When the Sc-Nb pair (Sc_Hf–Nb_Hf) in monoclinic hafnium dioxide in P2₁/c (charge -1, spin 1/2, about C1 symmetry, nucleus: O with 1 Nb at 2.04 Å and 2 Hf at 2.04 to 2.14 Å, 2.04 Å from the atom with the most spin) is calculated with r²SCAN on HSE06 geometries (remark: in a test radical the isotropic part was over 25% off the all-electron value), the ¹⁷O A_iso is -0.53 MHz and the ¹⁷O anisotropic hfi parameter (A∥ − a)/2 is -3.50 MHz. We ran DFT-r2SCAN on Tc on Ge's site in diamond-cubic Ge in Fd-3m (in its lowest form at each charge) (remark: one charge would lose its carrier to a band) and found that its (-/0) level relative to the valence band maximum is -0.07 eV, its ∂(ε(0/-1) − E_VBM)/∂P is -7 meV/GPa and its pressure coefficient of EC − ε(0/-1) is 53 meV/GPa. We ran rev-vdW-DF2 on an ordered monolayer of the sulfonic acid C12H26O3S (R-SO3H → RSO3* + H*, R = dodecyl, H* on a surface anion) on adsorbate-free AlN(101̄0) (remark: this kind of calculation missed its lab check) and found that its optimal packing density among 2.59, 3.24 and 4.32 (lowest energy per molecule) is 3.24 molecules/nm². We ran DFT-HSE06 on P on Si's site near the interface of SiO2 on Si3N4 (0.9 Å into the amorphous SiO2 from interface 2, at a site bonded to 1 N + 3 O) (remark: one site in one model; this method missed its lab check) and found that its isotropic P3̄1 hyperfine parameter of the atom with the largest spin population, charge 0 is 3315.3 MHz. We ran HSE06 on r²SCAN geometries on a Zn atom (bonded to 5 O at 1.97 to 2.16 Å) in a-In–Ga–Zn–O with cation ratio In:Ga:Zn = 4:1:1 (defect-free, melt-quenched sample 5) (remark: such values missed their lab check; a learned potential made the glass; the sign means little, as η is near 1) and found that its ⁶⁷Zn quadrupolar coupling constant C_Q is -19.0 MHz. When an O atom (bonded to 3 In and 1 Zn; 3.42 Å from the defect) at interstitial H (charge -1; as H on metal; nearest metals Zn at 1.6 Å, Zn at 1.8 Å, Ga at 2.5 Å, Zn at 3.1 Å and In at 3.2 Å) in a-In–Ga–Zn–O with cation ratio In:Ga:Zn = 1:3:6 is calculated with LAK on r²SCAN geometries (remark: such values missed their lab check; a learned potential made the glass; usually not the lowest form at this charge), the electric quadrupole coupling constant C_Q of the O-17 nucleus is 3.60 MHz. When GaSb:O (F-43m, [O] = 1.1×10²¹ cm⁻³, 6.25% of the Sb sublattice) (periodic neutral doping, host r2SCAN-rVV10 lattice, site symmetry 3m, without spin-orbit coupling) is calculated with DFT-r2SCAN (remark: not checked against measurements; another form is close in energy, and other methods may prefer it; its carriers are neither clearly free nor bound), the EV(doped) − EV(undoped) with the host cores aligned is -0.207 eV, the VBM spectral weight is 75 % and the proportion of the VBM wavefunction residing on O is 1.8 %. We ran r²SCAN+rVV10 on the reaction Si-H + H2 → Si-H + H2 of one molecule with one Si-H bond in hydrogenated amorphous silicon carbonitride (a-SiCN:H, 21 at.% H, Si₄₆N₃₂C₂₆H₂₈ cell) (single site chosen for low TS energy, bond length: 1.49 Å, attacked Si coordination: 1 H + 1 N + 2 C, leaving H coordination: 1 Si) (remark: this method missed its lab check on reaction energies; the glass is a bond-switching model; this glass's gap and easiest reactions may be those of defects; an exchange, so it measures only a rearrangement of the glass) and found that its ΔGr (byproduct removed to the gas phase, T = 25 °C, pi = 1 bar for every gas) is 0.00 eV, its ΔGr (byproduct removed to the gas phase, T = 400 °C, pi = 1 bar for every gas) is 0.00 eV and its ΔGr (byproduct removed to the gas phase, T = 900 °C, pi = 1 bar for every gas) is 0.00 eV. When the vapor-phase conversion of SiH₃N(CH₃)₂ and Ga(CH₃)₃ into SiH₂(CH₃)(N(CH₃)₂) and GaH(CH₃)₂ via exchange of ligands is calculated with PBE0-D3(BJ)//ωB97X-D3(BJ) (remark: not checked against measurements), the reaction enthalpy ΔHr (298 K) is -15.5 kJ mol⁻¹. We ran PBE0-D3(BJ)//ωB97X-D3(BJ) on dissociative electron capture by gaseous BCl₂(NiPr₂) to form the BCl₂⁻ anion and neutral NiPr₂ (remark: not checked against measurements) and found that its 0 K thermochemical threshold energy is 3.88 eV. We ran r²SCAN+rVV10//rev-vdW-DF2 on SiCl₃(ads) on Rh(100) (remark: the same calculation in rev-vdW-DF2 missed its lab check; some starts fell apart, so it may be short-lived) and found that its formation energy taking HCl(g), SiH₄(g) and H₂(g) as reference states is -4.85 eV. When an ordered monolayer of the carboxylic acid C7H6O2 (R-COOH → RCOO* + ½ H2, R = phenyl) on adsorbate-free Ti(0001) surface (Γ = 3.85 molecules nm⁻², 2/cell) is calculated with rev-vdW-DF2 (remark: r2SCAN+rVV10's magnetism here may be an artefact; a carboxylate has bent over, and binds through its carbon too; without spin, though the layer may be magnetic), the ⟨N_bonds⟩ (molecule–surface) is 9 per molecule, the average distance from the adsorbate's O to the surface Ti atoms it is bonded to is 2.12 Å and the average distance from the adsorbate's C to the surface Ti atoms it is bonded to is 2.39 Å. We ran r²SCAN+rVV10 on the ZrSSe-on-SnSe₂ bilayer, AbC BcA stacked, with the ZrSSe layer ordered Se-Zr-S upward (anion positions in capital letters, lowest plane first, strained to remove the lattice mismatch) (remark: not checked against measurements) and found that its energy difference ΔE from the AbC AbC configuration is 14.31 meV per unit cell, its perpendicular distance between facing atomic planes of neighbouring layers is 3.197 Å, its out-of-plane potential difference (top minus bottom, in vacuum) is 127.9 mV, its wavenumber of the rigid-layer shear mode is 13.0 cm⁻¹, its LB mode frequency (rigid-layer approximation) is 29.9 cm⁻¹ and its 2D electron density lost by the bottom layer to the top layer is -1.21 ×10¹² cm⁻². When Pb on Ti's site in rhombohedral BaTiO3 in R3m is calculated with DD-RSH-CAM (remark: spin-orbit coupling matters here, and is left out), the (2-/0) level relative to the valence band maximum is 3.37 eV and the (2-/0) level's depth below the conduction band minimum is 1.82 eV. We ran r²SCAN+rVV10//rev-vdW-DF2 on the decomposition of surface-bound IrCl(CO)₃ to surface-bound Ir(CO)₃ and Cl on Ir(111) already carrying 6.8 Cl adatoms per nm² (1.03 nm² of surface per periodic cell) (remark: the same calculation in rev-vdW-DF2 missed its lab check on clean surfaces' barriers; the barrier may be too high, as the path starts above the reactants' lowest state; the saddle has no imaginary mode on a rigid slab) and found that its activation barrier relative to the adsorbed reactant is 0.67 eV, its saddle-point energy with respect to the gaseous reactant is -1.37 eV and its ΔΔE_TS (covered − clean, each vs. gas phase) is 2.39 eV. When the reaction NiH(tmeda)Cl* + H* → Ni(tmeda)Cl* + H2* on Al-terminated NiAl(100) (tmeda: tetramethylethylenediamine) is calculated with optB88-vdW//rev-vdW-DF2 (remark: this method puts whole depositions too far uphill), the energy change of the surface reaction, each species adsorbed on its own is 1.13 eV. We ran harmonic transition-state theory on rev-vdW-DF2 on the elementary step N₂H₄* → NH₂NH* + H* on I-covered Mo(321) with 6.3 preadsorbed I atoms per nm² (1.11 nm² of surface per periodic cell) (remark: this method missed its lab check on clean surfaces' barriers; the barrier may be too high, as the path starts above the reactants' lowest state; any barrier to entering the layer is left out) and found that its log₁₀ of the reaction probability per gas-surface collision at 300 °C, without blocking by the layer is 0.0. When a free-standing (101) slab of polar orthorhombic (Pca21) Hf₀.₅Zr₀.₅O₂ with 8 cation layers (polar axis [001], Hf planes alternating with Zr planes, 1×2 cell, 1 × (O²⁻ adsorbed on the + face, O²⁻ removed from the − face) per 74 Å² cell) is calculated with r²SCAN+rVV10 (remark: not checked against measurements), the mean cation Bader charge QB in cation layer 1 from the positively polarised surface is 2.57 e, the mean cation Bader charge QB in cation layer 2 from the positively polarised surface is 2.65 e, the mean cation Bader charge QB in cation layer 3 from the positively polarised surface is 2.66 e, the mean cation Bader charge QB in cation layer 4 from the positively polarised surface is 2.67 e, the mean cation Bader charge QB in cation layer 5 from the positively polarised surface is 2.67 e and the mean cation Bader charge QB in cation layer 6 from the positively polarised surface is 2.67 e. We ran PBE0-D3(BJ)/SMD//B3LYP-D4 on Si-Si bond oxidation in an aqueous medium with HO₂⁻ as the oxidant (silicon represented by a SiH₂(SiH₃)-SiH₃ cluster) (2 additional explicit water molecules, 1 M etchant, stepwise oxidation) (remark: this method missed its lab check; the vibrations don't confirm a saddle) and found that its G_rel of the 1st TS (forming Si–O bond, 25 °C, zero at separated reactants) is 36.0 kJ mol⁻¹. We ran HSE06 on r²SCAN geometries on an O atom (bonded to 4 In; 3.89 Å from the defect) at interstitial H (charge +1; as a hydroxyl; nearest metals Zn at 2.3 Å, Zn at 2.4 Å, In at 2.7 Å, Zn at 2.9 Å and Zn at 3.2 Å) in a-In-Zn-O (cation ratio In:Zn = 1:3) (remark: such values missed their lab check; a learned potential made the glass; includes a lasting rearrangement of the glass) and found that its electric quadrupole coupling constant C_Q of the O-17 nucleus is 2.42 MHz. We ran rev-vdW-DF2//r²SCAN+rVV10 on the reaction N(surface) + 3 HCl(g) → 3 Cl(surface) + NH3(g) on initially bare ZrN(100) after substitution of 1.2 N per nm², each by 3 Cl (simulation cell with a 0.84 nm² cross-section parallel to the surface) (remark: not checked against measurements) and found that its cumulative average reaction energy up to this coverage, starting from zero is -4.27 eV. When W substituting for Ga in zincblende gallium(III) antimonide (defect charge +1, spin moment 2 μB, concentration 1·10²⁰ cm⁻³, neglecting scattering by free electrons and holes) is calculated with r²SCAN + T-matrix and Boltzmann transport (remark: this method missed its lab check on dopants that give free carriers; the defect's scattering is probably a little low; leaves out scattering by the defect's spin or reorientation), the lattice thermal conductivity at room temperature with defect scattering from force-constant changes only is 24.4 W/m·K. We ran RPBE on rescaled rev-vdW-DF2 geometries on subsurface N_i beneath Al/Rh-terminated RhAl(110) (5.3 N/nm² adlayer (4 per cell), weakest-bound atom placed in its most stable position 2.15 to 4.3 Å beneath the surface, all others adsorbed) (remark: the same calculation in rev-vdW-DF2 missed its lab check on pure metals; reference state: metastable, as a structure with two adatoms bonded lies lower) and found that its relative energy vs. surface N is 2.11 eV. We ran ωB97M-V/SMD//B3LYP-D4 on the aqueous oxidation of the Ge-Ge bond of GeH3-GeH3 (a cluster model of germanium) by H2O2 with HF (extra explicit H2O: 3, etchant: 1 M and preassociated, oxidation: single-step) (remark: this method missed its lab check; probably too high, as this functional overestimates saddles with a long O-O bond) and found that its transition-state Gibbs free energy relative to separated reactants, formation of 2 Ge-O bonds with Ge-Ge and O-O cleavage and H transfer at 25 °C is 170.3 kJ mol⁻¹.